Calculated properties

B2GP-PLYP-D3(BJ)//ωB97X-D3(BJ) run on the gas-phase dissociative ionization e⁻ + IrO2(OH)2 → IrO2(OH) + OH⁺ + 2 e⁻ (remark: not checked against measurements) finished: thermochemical threshold Eth(0 K) = 14.28 eV
HSE06 on r2SCAN geometries run on a-InZnO (In:Zn = 1:1), Zn atom (with a share of the trapped electrons; neighbours O at 1.82, 1.87 and 1.90 Å; nearest metal Zn at 2.89 Å; 3.33 Å from the defect) at an O vacancy (charge 0; the missing O was bonded to 3 In and 1 Zn; nearest metals Zn at 1.8 Å, In at 2.0 Å, In at 2.5 Å, In at 2.7 Å and Zn at 2.8 Å) (remark: such values missed their lab check; a learned potential made the glass) finished: QCC C_Q for Zn-67 = 56.1 MHz, electric-field-gradient (EFG) asymmetry η = 0.51
rev-vdW-DF2 with spin-orbit coupling run on van der Waals stack of 4 MoSe2 layers ordered AbA, BcB, CaC, AbA from the bottom up, sites lettered from the bottom, anions in capitals, doped by two symmetric gates, carriers at 300 K, atoms held fixed (remark: not checked against measurements) finished: fraction of holes in layer 3 from the bottom at p = 1×10¹³ cm⁻² = 0.47, fraction of holes in layer 4 from the bottom at p = 1×10¹³ cm⁻² = 0.23, fraction of holes in layer 1 from the bottom at p = 0.3×10¹³ cm⁻² = 0.03, fraction of holes in layer 2 from the bottom at p = 0.3×10¹³ cm⁻² = 0.24, fraction of holes in layer 3 from the bottom at p = 0.3×10¹³ cm⁻² = 0.51, fraction of holes in layer 4 from the bottom at p = 0.3×10¹³ cm⁻² = 0.22
ωB97M-V/C-PCM//B3LYP-D4 with no outer waters run on ligand substitution [Zn(H2O)6]²⁺ + C8H4O4²⁻ ⇄ [Zn(C8H4O4)(H2O)5]⁰ + H2O in aqueous medium, ligand, in any protonation state: phthalate (remark: the same calculation in ωB97M-V/SMD missed its lab check) finished: log₁₀ K_bind (25 °C) = 18.5
HSE06-D3(BJ)//r2SCAN+rVV10 with a ωB97M-V cluster correction run on α-cristobalite SiO2(101) surface with 4.9 single silanols/nm², etch step (*O)3Si(NH2) + HCl(g) → (*O)3SiCl + NH3(g) (HCl replacing NH2), 1.63 nm² cell (remark: not checked against measurements; a lower adsorbed state, with the proton already passed, may exist) finished: binding energy of the reactant to the surface (negative if bound) = -0.49 eV
PBE0-D3(BJ)//ωB97X-D3(BJ) run on gaseous IrOI2⁻, triplet, anion of: diiodooxoiridium (remark: the singlet is spin-contaminated, so the true gap is probably about twice this) finished: E(singlet) − E(triplet) = 0.25 eV
r2SCAN+rVV10 run on (100) slab in vacuum with 8 cation layers cleaved from bulk rock-salt MgO (space group Fm-3m), 2×2 cell, with 1 × (O replaced by 2 F) on each face per 35 Å² cell (remark: not checked against measurements) finished: effective coordination number (ECoN) of cation layer 1, counted from the surface (average of the two surfaces) = 5.2, effective coordination number (ECoN) of cation layer 2, counted from the surface (average of the two surfaces) = 5.9, effective coordination number (ECoN) of cation layer 3, counted from the surface (average of the two surfaces) = 6.0, effective coordination number (ECoN) of cation layer 4, counted from the surface (average of the two surfaces) = 6.0
r2SCAN+rVV10 run on Pca2_1 Hf0.5Zr0.5O2 (100) slab in vacuum (6 cation layers), polar axis c, Hf and Zr in alternate planes, 1×2 cell, bare, doped with 2 N for O and 1 O vacancy per 51 Å² cell, dopants in the second cation layer at the face with the lower vacuum level before doping (remark: not checked against measurements) finished: mean number of cations bound to N = 4, mean N bond distance = 2.125 angstrom, average atoms-in-molecules (AIM) charge on nitrogen = -1.69 e, minimum N–N separation = 4.00 angstrom, minimum N–oxygen vacancy separation = 2.52 angstrom, mean bond-vector change far from the dopant atoms = 0.05 angstrom
rev-vdW-DF2 run on CHNH(a) → CNH(a) + H(a) on the (110) face of CsCl-prototype RuSi terminated by both Ru and Si finished: breaking C-H bond distance at the TS = 1.57 angstrom, TS imaginary mode frequency with a frozen slab (absolute value) = 680 cm^-1, Q_ads^TS (Bader, net) = -1.06 e, ZPE correction to the forward barrier = -0.14 eV
PBEsol on r2SCAN+rVV10 geometries run on parallel-plate capacitor of wurtzite-type Zn0.67Mg0.33O(0001) with both Pt(111) plates grounded, 8 cation planes thick, ordered alloy with zigzag chains of the rarer cation, fcc Pt strained to fit the film, abrupt single-domain model (remark: the same calculation in HSE06 missed its lab check; a band edge may be pinned at the Fermi level) finished: Φn (P pointing away from the interface) = 0.12 eV, n-type SBH (polarization into the interface) = 0.68 eV, φBp at the interface where P points from the electrode into the film = 1.50 eV, hole Schottky barrier height with polarization pointing toward the interface = 0.93 eV
ωB97X-D3(BJ) run on gaseous CrO2(OH)⁻, triplet, anion of: hydroxodioxochromium finished: Cr Hirshfeld charge = 0.50 e, Hirshfeld net atomic charge of each oxygen atom bonded only to the central chromium atom = -0.55 e, Hirshfeld charge of the hydroxo ligand = -0.39 e, Hirshfeld Nα − Nβ for the Cr atom = 2.02, Hirshfeld spin population ρ_spin of each single-atom O substituent on the central Cr = -0.05, Hirshfeld spin on the coordinated OH group = 0.08
r²SCAN run on a-GaZnO (Ga:Zn = 2:1), O atom (neighbours Ga at 1.80 Å (which has 3 O), Ga at 1.87 Å (4 O), Ga at 2.05 Å (5 O); 5.49 Å from the defect) at an O vacancy holding one H (charge 0; as H on metal; the missing O was bonded to 2 Ga and 1 Zn; nearest metals Zn at 1.6 Å, Ga at 1.9 Å, Ga at 2.2 Å, Zn at 3.3 Å and Zn at 3.6 Å) (remark: a learned potential made the glass; this form is never the stable one in HSE06) finished: spin-up minus spin-down s-electron count in the atomic PAW sphere = 0.004 electrons, atomic p spin population (PAW sphere) = 0.061 electrons